## Y2PdGa (space group Fm-3m), Hf_Y, 1 out of 16
SG4 results
electronic density of states near the Fermi level (within about 0.4 eV): 0.667 states/eV per atom

## MgZr2N (space group R3m), (11-20) surface plane, film thickness 8.2 Å
DFT-PBEsol results
E_vac − EF: 3.20 eV